Calculated properties

Yb2O2Se (P-3m1), (10-10) surface, terminated by a half layer of Se over YbO; DFT-r2SCAN; atom-projected moment m of the Yb atoms closest to the surface: 0.79 μB
IrCaSr2O6 (P21/c), (10-1) surface, terminated by O over O and O; DFT-r2SCAN; atom-projected moment m of the Ir atoms closest to the surface: 1.00 μB
clinopyroxene CoCaSi2O6, (110) surface, terminated by O (out of SiO2) over SiO (out of SiO2) and O; r2SCAN+U; atom-projected moment m of the Co atoms closest to the surface: 2.54 μB
YbKS2 (R-3m), (10-14) surface, terminated by S over KYb; DFT-r2SCAN; atom-projected moment m of the Yb atoms closest to the surface: 0.73 μB
Ti3B2 (P4/mbm), (110) surface, terminated by a half layer of Ti over Ti; DFT-r2SCAN; atom-projected moment m of the Ti atoms closest to the surface: 0.91 μB
Sr3Cu3P4O16 (C2/c), (10-1) surface, terminated by SrO over O, P, O, O, Cu, O, PO, O, O, SrCu, O, O, PO, O, Cu, O, O, P, O, SrO, SrO, O, P, O, O, Cu, O and O; DFT-r2SCAN; atom-projected moment m of the Cu atoms closest to the surface: 0.69 μB
BaMnC2O6 (R-3), (01-12) surface, terminated by O over C, O, O and BaMn; r2SCAN+U; atom-projected moment m of the Mn atoms closest to the surface: 4.19 μB
IrInBa4O8 (Cmmm), (111) surface, terminated by O over 2 Ba; DFT-r2SCAN; atom-projected moment m of the Ir atoms closest to the surface: 0.74 μB
Sc5Ge2Te2 (Cmce), (001) surface, terminated by a half layer of ScTe2 over Ge; DFT-r2SCAN; atom-projected moment m of the Sc atoms closest to the surface: 0.42 μB
CsNiI3 (P63/mmc), (10-10) surface, ending in Cs over I; r2SCAN+U+rVV10; atom-projected moment m of the Ni atoms closest to the surface: 1.54 μB
Ti (Fmmm), (010) surface, terminated by Ti over Ti; DFT-r2SCAN; atom-projected moment m of the Ti atoms closest to the surface: 0.91 μB
TiZrF6 (R-3m), (01-12) surface, terminated by F over ZrTiF4; r2SCAN+U; atom-projected moment m of the Ti atoms closest to the surface: 1.38 μB
FeN2 (Pnnm), (100) surface, ending in N over Fe; DFT-r2SCAN; atom-projected moment m of the Fe atoms closest to the surface: 2.52 μB
bandylite (CuBO4H4Cl), (102) surface, terminated by Cl (out of Cu2O2H2Cl2) over H (out of OH), O (out of BO), a half layer of H, a half layer of H, O, B (out of BO), O (out of OH), Cu2O2H2Cl (out of Cu2O2H2Cl2) and OH; DFT-r2SCAN; atom-projected moment m of the Cu atoms closest to the surface: 0.69 μB
RuMn3Sc2 (C2/m), (110) surface, terminated by a half layer of Mn over Sc; DFT-r2SCAN; atom-projected moment m of the Mn atoms closest to the surface: 4.06 μB
Al2MnO4 spinel (Fd-3m), (110) surface, terminated by a half layer of Al over O; r2SCAN+U; atom-projected moment m of the Mn atoms closest to the surface: 4.05 μB
Fe2O9S2 (C2/m), (11-1) surface, terminated by O (out of OS) over O, S (out of OS) and O; r2SCAN+U; atom-projected moment m of the Fe atoms closest to the surface: 3.91 μB
Gd2Si2O7 (Pnma), (210) surface, ending in O over O; DFT-r2SCAN; atom-projected moment m of the Gd atoms closest to the surface: 6.81 μB
L10 MnIr (P4/mmm), (001) surface, ending in half a plane of Mn over Ir; DFT-r2SCAN; atom-projected moment m of the Mn atoms closest to the surface: 3.98 μB
Mg7Cu2O9 (P-1), (12-2) surface, terminated by Mg7Cu2O9 over Mg7Cu2O9; DFT-r2SCAN; atom-projected moment m of the Cu atoms closest to the surface: 0.61 μB
MnSeO4·5H2O (P-1), (01-1) surface, terminated by H (out of OH2) over H, O, OH (out of O2H), H, O (out of O2H), O, SeH2, OH (out of OH2) and H; r2SCAN+U+rVV10; atom-projected moment m of the Mn atoms closest to the surface: 4.22 μB
η-carbide-type Fe3W3N, (100) surface, terminated by a half layer of Fe2N2 over 2 Fe; DFT-r2SCAN; atom-projected moment m of the Fe atoms closest to the surface: 3.02 μB
AlPtTi (P63/mmc), (10-12) surface, terminated by PtAl over 2 Ti; DFT-r2SCAN; atom-projected moment m of the Ti atoms closest to the surface: 0.71 μB
Ga3NbZr4 (I4/mcm), (101) surface, terminated by Zr over Ga; DFT-r2SCAN; atom-projected moment m of the Zr atoms closest to the surface: 0.43 μB